compound	symmetry	system	theory	result
Pb2CoTeO6	C2/m	Cr substituting for Co, 1 in 4	r²SCAN0	theoretical occupied-unoccupied gap 0.000 eV; total magnetic moment per cell 13 μ_B; maximum local spin moment 3.095 μ_B
Ag6Ca5Sr	#10	neutral Vac_{Ag} defect (next to 6 Ag, 6 Ca and 2 Sr), 24-atom supercell	PBEsol	near-Fermi-level density of states (DOS, window half-width ≈ 0.4 eV) 0.689 states/eV per atom